HSE03 predicts that Mo2SSe3 (space group P3m1) has a computed band gap of 1.00 eV. DFT-HSE06 gives ZnCdO$_{2}$ (space group #115) a computed band gap of 1.45 eV. DFT-PBE gives Cd2SSe (space group C2/m) a computed band gap of 0.23 eV. PBE+D3(BJ) gives CdMgZn$_{2}$Se$_{2}$S$_{2}$ (space group #156) (4/4 SL) a computed band gap of 0.87 eV. HSE06@PBE predicts that SnSiC$_{2}$ (space group #186) has a computed band gap of 1.94 eV. DFT-PBEsol gives Ga$_{2}$SbAs (space group #31) (4/4 SL) a computed band gap of 0.00 eV. When GaAs0.5Sb0.5 (alloy, F-43m) is measured, the band gap is 0.81 eV. LDA (VWN) predicts that a 2D sheet of PtSe$_{2}$ (parallel-stacked bilayer, Se on top of Se) has a computed band gap of 0.75 eV. HSE06@PBE predicts that HfZrSiGeO8 (space group I-4) (1 + 1 superlattice) has a computed band gap of 6.42 eV.